Calculated properties

## Na2Zr(PO4)2 (space group P-3)
r2SCAN results
V/N: 14.0 A^3/atom